Q: What does DFT (PBEsol) give for HgTl₂PbBr₄ in C2/m, no. 12?
A: The computed band gap is 1.57 eV.

Task: estimate the r2SCAN meta-GGA result for Si₃GeS₄Se₄ in P1, no. 1.
Answer: formation energy -0.56 eV per atom